Formula  Symmetry  Case  Theory  Remark  Result
Σ29 (423)[11-2] symmetric tilt grain boundary in bcc Nb  -  -  r²SCAN  -  site-to-nucleus distance of the largest interstitial site 2.21 Å
Al_Hf in the TiN(001)–m-HfO2(010)–TiN(001) capacitor stack with 3.7 surplus O per nm²  -  interface 1, m-HfO2 side, 3.3 Å from the electrode's surface plane, site bonded to 6 O, 9.4×10¹³ /cm²  r²SCAN  one site in one model  number of electrons transferred from the defect to the electrode (Bader) -0.38; distance from the Al atom to its nearest bonded neighbour, O 1.8 Å; net atomic charge of Al from Bader analysis 2.59 e
Os/Cu interphase boundary with (0001)_hcp and (111)_fcc contact planes  -  lower crystal first, 13:16 ratio of surface cells, max. strain 1.2%, 14° between close-packed directions of adjacent crystals  PBEsol+SOC + Landauer transport  the same calculation in r2SCAN missed its lab check; an idealized interface  resistance-area product 1.36 fΩ m²; R̄ (incident from bottom Os) 66.1 %; mean reflection coefficient for electrons arriving from the top Cu layer 58.8 %; Landauer conductance per unit area 0.4593 ×10¹⁵ S/m²
the gas-phase dissociative electron attachment e⁻ + WHF5 → WF5 + H⁻  -  -  r²SCAN-D4//ωB97X-D3(BJ)  not checked against measurements  0 K thermochemical threshold energy 1.56 eV
gaseous AsH2(NHtBu)⁺  -  doublet, cation of: (tert-butylamino)arsine  ωB97X-D3(BJ)  the ion is at best metastable  ZPE 4.217 eV
Si(110), with one H on each top Si atom  -  reaction Si-H* + HfCl4 → Si-HfCl3* + HCl (ligand exchange on a hydrogen-ended surface), 1.25 nm² cell  transition-state theory on ωB97M-V//r²SCAN+rVV10  not checked against measurements  log k (base 10, s⁻¹) referenced to the adsorbed state, T = 300 °C -6.1; log k (base 10, s⁻¹) referenced to the adsorbed state, T = 400 °C -3.2
cubic Sc2O3  Ia-3  Cu diffusing interstitially, path: the lowest for long-range travel, charge +1  r²SCAN  a rival form or path lies close; not checked against measurements  E_m(ΔV/V_0 = -1.5%, hydrostatic strain) 0.189 eV; E_m(ΔV/V_0 = +1.5%, hydrostatic strain) 0.162 eV; lowest migration barrier over all orientations under -2% biaxial strain in the (001) plane 0.130 eV; lowest migration barrier over all orientations under +2% biaxial strain in the (001) plane 0.069 eV; activation energy for migration in the most favorable orientation, uniaxially stressed along [110] to -1% strain 0.137 eV; activation energy for migration in the most favorable orientation, uniaxially stressed along [110] to +1% strain 0.137 eV
bare (110) face of NiAl  -  surface Ni atom (bonded to 6 Al and 4 Ni, and to Cl of the adsorbate; 0.2 Å below the adsorbate-free surface's top heavy atom; one of 2 alike) beside reacted MoOCl4 (split into Cl3MoO (on Al and Ni) and Cl (on Al and Ni)), at a coverage of 1.08/nm²  PBEsol ΔSCF on r²SCAN+rVV10 geometries  its lab check passed, but had no case like this; other products may be lower  Ni 2p3/2 XPS peak position on a Fermi-referenced binding-energy scale calibrated with one measured line 852.44 eV; Ni 2p3/2 core-level shift with respect to the substrate line -0.43 eV
gaseous Ir(CO)  -  name: carbonyliridium  ωB97X-D3(BJ)  -  vibrational wavenumber in the harmonic approximation (mode 1 out of 4, lowest first) 437 cm^-1; vibrational wavenumber in the harmonic approximation (mode 2 out of 4, lowest first) 438 cm^-1; vibrational wavenumber in the harmonic approximation (mode 3 out of 4, lowest first) 604 cm^-1; vibrational wavenumber in the harmonic approximation (mode 4 out of 4, lowest first) 2124 cm^-1
beta-Si3N4  -  interstitial Mg, lowest-energy state along the hop path  r²SCAN  not checked against measurements  V_rel (q = +2, E_F = VBM) 2.4 Å³; relaxation volume (charge state +2, electron reservoir at the CBM) 7.0 Å³
isolated neutral C–P atom pair  -  classical trajectories on the repulsive branch of the lowest potential curve found, at the stated c.m. energy  scalar-relativistic Hartree-Fock  not checked against measurements  cross section for momentum transfer at an energy of 100 eV 1.96 Å²; cross section for momentum transfer at an energy of 300 eV 0.963 Å²; cross section for momentum transfer at an energy of 1000 eV 0.393 Å²; cross section for momentum transfer at an energy of 3000 eV 0.145 Å²
wurtzite ZnO  P63mc  P-on-Zn substitution, ground-state structure at each charge state q  r²SCAN  not checked against measurements  algebraically smallest eigenvalue of P_ij, the elastic dipole tensor, in the +3 charge state with E_F at the valence-band edge (positive if the crystal expands) 9.1 eV; middle eigenvalue of the elastic dipole tensor, charge state +3, E_F at the valence band maximum (positive for lattice expansion) 12.0 eV; P_1 in the +3 charge state for E_F = E_v (elastic dipole principal values ordered P_1 ≥ P_2 ≥ P_3, positive for dilatation of the crystal) 12.0 eV
SiOCN (amorphous, 11 at% H, model formula Si40O40N18C10H14)  -  reaction Si-N + HF → Si-F + H-N of one molecule with one Si-N bond, on average for 2 bonds taken as representative  r²SCAN on r²SCAN+rVV10 geometries  barely checked against measurements; the glass is a bond-switching model; probably about 0.2 eV too low, to judge by coupled cluster on molecules; the molecule may have easier ways to react; at some sites the attacked bond doesn't fully break  E_TS (vs. free gas + empty glass) 1.29 eV; activation energy E_a from the lowest-energy pre-reaction state at the bond 1.52 eV
Hf-doped layered hexagonal Al0.67Sc0.33N with charge-compensating cation vacancies (Hf on 6.25%, vacancies on 2.08% of cation sites), layers held flat  -  zero pressure, one Al28Sc16Hf3N48 SQS  r²SCAN+rVV10  not checked against measurements  lattice parameter a 3.461 Å; lattice parameter c 4.315 Å
thermal ALD cycle Mo(C6H6)2 → purge → SiCl4 → purge → H2 → purge for Mo3Si on the Si-terminated (110) surface of Mo3Si  -  doses: 10 Pa for 2 s then 100 Pa for 10 s then 100 Pa for 10 s, with 5 s purges  a mean-field microkinetic model on rev-vdW-DF2 (worse than guessing on published processes)  this model missed its lab check; the model has no sink for the precursor's carbon, so any that stays limits growth; some by-products' volatility is assumed; no growth of Mo3Si, with solid SiC favoured; that may be false, as this functional puts deposition too far uphill; the lack of growth may be false, as a ligand can't leave in the model  net number of Mo atoms deposited per unit area per cycle at 200 °C 0.018 atoms/nm²; net number of Si atoms deposited per unit area per cycle at 200 °C 0.035 atoms/nm²
reaction Rh(acac)(CO)2* → Rh(CH3C(O)CHC(CH2)O)(CO)2* + H* on Rh(111) precovered with 5.1 H per nm²  -  1.57 nm² cell, acac: acetylacetonate  harmonic transition-state theory on rev-vdW-DF2  this method missed its lab check on clean surfaces' barriers; may be too fast, as any rise to the separated fragments isn't counted  base-10 logarithm of the forward reaction rate constant in s⁻¹ at 200 °C 10.0; base-10 logarithm of the forward reaction rate constant in s⁻¹ at 300 °C 10.4; base-10 logarithm of the forward reaction rate constant in s⁻¹ at 400 °C 10.6; log10 of the reactive sticking probability at 300 °C, assuming no blocking by the layer 0.0